Calculated properties

formula  symmetry  case  method  remark  aluminum-27 nuclear quadrupole coupling eQV_zz/h [MHz]  spin density integrated over the atom's Voronoi cell [electrons]
w-aluminium nitride  -  substitutional titanium on the aluminum site paired with substitutional calcium on the aluminum site, charge -1, spin 1/2, about Cs symmetry, nucleus: Al with 4 N at 1.86 to 1.90 Å, 3.15 Å from the atom with the most spin, mean of 2 alike  r²SCAN on HSE06 geometries  -  2.29  0.006
theta-Al2O3  C2/m  Hf on Al's site next to Mg on Al's site, charge +1, spin 1/2, on the Al site with 6 O at a mean 1.93 Å and the Al site with 6 O at a mean 1.93 Å, about C1 symmetry, nucleus: Al with 6 O at 1.87 to 1.96 Å, 1.96 Å from the atom with the most spin  DD-PBE0 on HSE06 geometries  HSE06, which gave the structure, may spread the hole too far  4.43  -0.006